DFT results

SrCaSn₂O₆ [P4/mmm] by PBE -> lowest zone-center optical phonon frequency (negative if imaginary) -127.0 cm⁻¹
GeSi₂ [P3m1], -2.4% (112̄0) biaxial strain by LDA -> lowest zone-center optical phonon frequency (negative if imaginary) 70.37 cm⁻¹
Mg2ZnO3 [P-3m1], -0.8% biaxial strain in the (0001) plane by PBEsol -> strain perpendicular to the (0001) plane 0.429 %
GeMnFe₃O₇ [P6₃] by PBE+U -> volume per atom 11.6 A^3/atom
K5Cl4Br [R-3m] by PET-OMat-S (machine-learned potential) -> ΔE_f -2.05 eV/atom
InBSbAs [Pmm2] by WC (remark: doubtful: it includes the strain energy of another functional's geometry) -> ΔE_f 0.29 eV/atom
Ba₄BiSb [I4mm], -2% (001) biaxial strain by r2SCAN -> volume per atom 43.1 A^3/atom
MgAg₂SiS₄ [Aem2] by optB88-vdW (remark: doubtful) -> orientationally averaged effective hole mass (harmonic average) 0.760 mₑ